CoI2, sheet, on the lattice of FeI2 by r²SCAN (remark: doubtful) → ionisation energy 5.96 eV
Ti₂Se₃S, nanosheet, under an in-plane biaxial strain of +3% by GGA-PBE → ionisation energy 6.31 eV
magnesium mercury chloride MgHgCl₄, nanosheet by GGA-PBE → ionisation energy 7.64 eV
tin(IV) sulfide, nanosheet, under an in-plane biaxial strain of +3% by LDA → ionisation energy 7.10 eV
CdPb5O6, sheet, +1% uniaxial strain in its plane, at right angles to a shortest lattice vector, other dimensions held by revPBE → ionisation energy 4.16 eV
Bi₂P₂SeS₃Te₂, nanosheet by revPBE (remark: doubtful) → ionisation energy 5.35 eV
In₂ClBr, nanosheet, under an in-plane biaxial strain of +2% by r²SCAN (remark: doubtful) → ionisation energy 5.34 eV
MoSeTe, nanosheet, under an in-plane biaxial strain of +1.2% by HSEsol (remark: doubtful) → ionisation energy 6.04 eV
SnS, sheet, on the lattice of SnSe by GGA-PBE (remark: doubtful: a control may not isolate what it is meant to, or may not be quite as described) → ionisation energy 5.02 eV
niobium rhenium sulfide NbReS₄, nanosheet, under an in-plane biaxial strain of +2.4% by GGA-PBEsol → ionisation energy 5.65 eV
Bi2Te2Se, sheet by LDA → ionisation energy 5.53 eV
zinc dichloride, nanosheet, under an in-plane biaxial strain of +1% by GGA-PBE → ionisation energy 7.92 eV
BiSbSe2Te, sheet, +1% uniaxial strain along a shortest lattice vector by RPBE → ionisation energy 5.27 eV
ScGe2SbS5, sheet, -1% uniaxial strain along a shortest lattice vector by GGA-PBE (remark: doubtful) → ionisation energy 6.41 eV
CdGeCl₆, nanosheet, using the CdSiCl₆ cell parameters by HSE06+D3(BJ) → ionisation energy 8.73 eV
GeO, sheet by PW91 → ionisation energy 5.49 eV